First-principles data

TiSn3Se8 [P2/m, monoclinic], 2D form, 1L nanosheet by PET-OMat-S (machine-learned potential) (remark: doubtful: it includes the strain energy of another functional's geometry) → formation enthalpy -0.50 eV/atom
ordered Cd0.5Hg0.5Te [P3m1, trigonal] by LDA → formation enthalpy -0.24 eV/atom
ordered In0.5Ga0.5As [Pmc2_1, orthorhombic] by PET-MAD-S 1.6 (machine-learned potential) → formation enthalpy -0.39 eV/atom
SnS2 [Fd-3m, cubic] by PBE (remark: doubtful: it includes the strain energy of another functional's geometry) → formation enthalpy -0.37 eV/atom; vs observed: SnS2 (berndtite, P-3m1): formation enthalpy -40 kcal/mol
SrSO3 [P2_1/m, monoclinic] by PBE → formation enthalpy -2.19 eV/atom; vs observed: SrSO3 (phase not stated): formation enthalpy -1177 kJ/mol (298 K)
FeCoB2 [Amm2, orthorhombic] by PBE → formation enthalpy -0.37 eV/atom
Sr4As2O [I4/mmm] by PBE → formation enthalpy -1.61 eV/atom
Nb8FeCoSi2 [P422] by MACE-MPA-0 (machine-learned potential) → formation enthalpy -0.35 eV/atom
ordered Hf0.75Zr0.25S2 [P-3m1, trigonal], 2D form, 1L nanosheet by PBE+D3(BJ) → formation enthalpy -1.59 eV/atom
ordered RbCd4As1.5P1.5 [P2/m, monoclinic] by SevenNet-l3i5 (machine-learned potential) → formation enthalpy -0.22 eV/atom
NaFeAs [P4/nmm, tetragonal] by PBEsol (remark: doubtful: it includes the strain energy of another functional's geometry) → formation enthalpy -0.24 eV/atom
Cs6InAs3 [P2_1/m, monoclinic] by r2SCAN+D3(BJ)-ATM (remark: doubtful: it includes the strain energy of another functional's geometry) → formation enthalpy -0.59 eV/atom
BiSbSTe2 [R3m, rhombohedral] by PBE+D3(BJ)+SOC (remark: doubtful: it includes the strain energy of another functional's geometry) → formation enthalpy -0.18 eV/atom
Bi2FeRuO6 [R3, rhombohedral] by r²SCAN (remark: doubtful: it includes the strain energy of another functional's geometry) → formation enthalpy -1.27 eV/atom
Ga5AlP5N [Cm, monoclinic] by PBEsol → formation enthalpy -0.40 eV/atom
L12 TaIr3 [Pm-3m] by r²SCAN (remark: doubtful: it includes the strain energy of another functional's geometry) → formation enthalpy -0.74 eV/atom
Fe2NiC [Cc] by r²SCAN (remark: doubtful: it includes the strain energy of another functional's geometry) → formation enthalpy 0.17 eV/atom
MoSeTe [P-3m1, trigonal] by PET-OMAD-S+D3(BJ) (machine-learned potential) → formation enthalpy -0.45 eV/atom
ordered Ag2Se0.5Te0.5 [Pc, monoclinic] by SCAN (remark: doubtful: it includes the strain energy of another functional's geometry) → formation enthalpy -0.07 eV/atom
Fe3PtPdNi [Amm2, orthorhombic] by PBEsol → formation enthalpy -0.09 eV/atom
Si7C4Ge3 [Imm2] by PBE → formation enthalpy 0.20 eV/atom
AlIn2Ga3Sb6 [P31m, trigonal] by PBE+D4 → formation enthalpy -0.07 eV/atom
matteuccite (NaH3SO5) by PBEsol → formation enthalpy -1.46 eV/atom; vs observed: formation enthalpy -1.471 eV/atom (298 K)
B27 TiSi by PBE → formation enthalpy -0.77 eV/atom; vs observed: formation enthalpy -39.2 kcal/mol, or -0.85 eV/atom (orthorhombic)